Simulation summary

AuZrF6 in P-1 / r2SCAN+rVV10 / elastic constant (C11): 40.9 GPa / elastic constant (C12): 24.7 GPa / elastic constant (C13): 26.6 GPa / elastic constant (C22): 42.1 GPa / elastic constant (C23): 38.7 GPa / elastic constant (C33): 70.6 GPa
Ag-Au-Bi compound Ag₄Au₅Bi in P4/mmm / r2SCAN (remark: elastically unstable) / elastic constant (C11): 106 GPa / elastic constant (C12): 114 GPa / elastic constant (C13): 102 GPa / elastic constant (C33): 133 GPa / elastic constant (C44): 31.6 GPa / elastic constant (C66): 54.2 GPa
Pd-Pt-Ag compound Pd₂PtAg in Cmmm / r2SCAN / elastic constant (C44): 82.3 GPa / elastic constant (C55): 39.0 GPa / elastic constant (C66): 83.3 GPa
Mg-Ta-Ru compound MgTa₃Ru₄ in Pmmm / r2SCAN / elastic constant (C44): 124 GPa / elastic constant (C55): 116 GPa / elastic constant (C66): 107 GPa